{"formula": "ordered Sn₀.₂Si₀.₈C", "sg": "R3m", "case": "Ga incorporated on the Si sublattice (site 2 of 4), 1 out of 12", "xc": "GGA-PBEsol", "remark": "doubtful", "total magnetization of the cell [μB]": 0.003, "largest local spin magnetic moment μ_spin [μB]": 0.000}
{"formula": "HfZr2TaS8", "case": "neutral Zr vacancy (site 1 of 2) in a sheet, 24-atom cell", "xc": "r²SCAN", "electron work function [eV]": 6.82}
{"formula": "Cs₂NaAsO₄", "sg": "P2₁/m", "case": "neutral Na vacancy, calculated in a cell of 32 atoms", "xc": "GGA-PBEsol", "average outward displacement of the defect's nearest neighbors [Å]": 0.120, "largest displacement of a host atom [Å]": 0.466}
{"formula": "GeSb₂Se₂Te₂", "case": "atomically thin sheet", "xc": "GGA-PBE", "calculated widest gap in the density of states around E_F [eV]": 0.634, "calculated occupied-unoccupied gap [eV]": 0.634}
{"formula": "In₃GaTe₂Se₂", "sg": "C2", "xc": "DFT-LDA", "remark": "doubtful: it includes the strain energy of another functional's geometry", "enthalpy of formation [eV/atom]": -0.29}
{"formula": "InSbSTe₂", "sg": "R3m", "case": "atomically thin sheet, N = 2 layers", "xc": "PET-OMat-S+D3(BJ) (machine-learned potential)", "cleavage energy E_cl [J/m^2]": 0.39}
{"formula": "HfZrN2", "sg": "P4/mmm", "case": "Se substituting for N (next to 4 Hf and 2 Zr), 1 in 16", "xc": "GGA-PBEsol", "lattice constant a [Å]": 3.243, "c-axis lattice parameter [Å]": 4.588, "⟨d⟩ from the doped site to its 6 NNs [Å]": 2.505, "relative change in mean atomic volume [%]": 4.333}
{"formula": "Ti₂V₂Si₃Ge", "sg": "Fmm2", "xc": "GGA-PBE", "calculated bandgap [eV]": 0.00}
{"formula": "Hf2NbN3", "sg": "Immm", "xc": "GGA-PBEsol", "atomic volume [Å³ per atom]": 11.1}
{"formula": "(101̄0)-oriented wurtzite zinc(II) selenide surface", "case": "10.5 Å thick film", "xc": "GGA-PBE", "valence band maximum below the vacuum level [eV]": 5.69, "lab value": "ZnSe (phase not stated): ionisation energy 6.82 eV (photothreshold)"}
{"formula": "Mo₃SeS₅", "sg": "Cm", "case": "atomically thin sheet, 1 monolayer", "xc": "PBE+D3(BJ)", "remark": "doubtful", "electron affinity (EA) [eV]": 3.91}
{"formula": "CeTe3", "sg": "Cmcm", "case": "sheet, 2 layers", "xc": "PBE+D3(BJ)", "cleavage energy E_cl [J/m^2]": 0.55}
{"formula": "HfTiN", "sg": "Cmmm", "case": "C incorporated on the N sublattice (next to 4 Hf and 2 Ti), 1 out of 8", "xc": "GGA-PBE", "substitution energy E_sub [eV]": 1.76}
{"formula": "beta-bismuth(I) iodide", "case": "Sn incorporated on the Bi sublattice (3-fold site), 1 out of 12", "xc": "PBEsol+D3(BJ)", "remark": "doubtful: it includes the strain energy of another functional's geometry", "substitution energy E_sub [eV]": 0.54}
{"formula": "Ba₂ZrTiO₆", "sg": "Fm3̄m", "case": "N incorporated on the O sublattice, x_N = 8.33%", "xc": "GGA-PBE", "lattice constant a [Å]": 8.284, "⟨d⟩ from the doped site to its 2 NNs [Å]": 2.108, "relative change in mean atomic volume [%]": 1.228}
{"formula": "Ga₃As₂Sb", "sg": "P3m1", "case": "neutral Ga vacancy (site 2 of 6), 36-atom supercell, referenced to the pure elements", "xc": "GGA-PBE", "E_f [eV]": 1.78}
{"formula": "(112̄0)-oriented niobium subcarbide surface", "sg": "P3̄m1", "case": "7.8 Å thick film", "xc": "GGA-PBE", "electron work function [eV]": 3.40}
{"formula": "(110)-oriented fcc copper surface", "case": "6.3 Å thick film", "xc": "GGA-PBEsol", "remark": "doubtful", "density of states N(E) averaged over approximately E_F ± 0.2 eV [states/eV per atom]": 0.281}
{"formula": "CoIrSi₂", "sg": "Pmn2₁", "xc": "MACE-MPA-0 (machine-learned potential)", "remark": "doubtful: it relaxed to a cell whose proportions differ from the given one's by over 8%", "bulk modulus [GPa]": 188}
{"formula": "zinc-blende cadmium(II) selenide", "sg": "F4̄3m", "xc": "MACE-MPA-0 (machine-learned potential)", "max. Γ phonon freq. (computed cell) [cm^-1]": 157.0}
{"formula": "face-centered cubic platinum", "case": "neutral Pt vacancy, calculated in a cell of 27 atoms", "xc": "r²SCAN", "density of states N(E) averaged over approximately E_F ± 0.4 eV [states/eV per atom]": 1.400}
{"formula": "Zn₆SeTe₅", "sg": "C2", "xc": "SevenNet-0+D3(BJ) (machine-learned potential)", "enthalpy of formation [eV/atom]": -0.44}
{"formula": "Rb₂CdI₂Cl₂", "sg": "I4/mmm", "xc": "PET-MAD-S 1.6 (machine-learned potential)", "Voigt–Reuss–Hill shear modulus [GPa]": 7.57, "Young's modulus E in the Hill approximation [GPa]": 19.82, "elastic stiffness c11 [GPa]": 35.31, "elastic stiffness c12 [GPa]": 10.04, "elastic stiffness c13 [GPa]": 8.73, "elastic stiffness c33 [GPa]": 30.38}
{"formula": "(112̄0)-oriented InAlPSb surface", "sg": "P3m1", "case": "4.3 Å thick film", "xc": "GGA-PBE", "specific surface energy [J/m^2]": 0.26}